Calculated properties

compound  space group  case  theory  length of the most stretched Al–Al bond at 0% tensile strain [Å]  length of the most stretched Al–Al bond at 1% tensile strain [Å]  length of the most stretched Al–Al bond at 2.5% tensile strain [Å]  length of the most stretched Al–Al bond at 5% tensile strain [Å]  length of the most stretched Al–Al bond at 7.5% tensile strain [Å]  length of the most stretched Al–Al bond at 10% tensile strain [Å]
Al3Sc  Pm-3m  L12 structure, under a constant hydrostatic pressure of 8 GPa, in tension along [100], other stresses relaxed, stress and strain counted from the hydrostatic state  DFT-r2SCAN  2.817  2.829  2.847  2.877  2.908  2.940